DFT results

PBE run on Cr₇MoN₈ (No. 8), +1.5% biaxial strain in the (001) plane, other dimensions held (remark: doubtful) finished: electronic density of states near the Fermi level (within about 0.4 eV) = 0.629 states/eV per atom, E_strain = 7.050 meV/atom, direction-averaged in-plane stress σip (positive for tension) = 8.802 GPa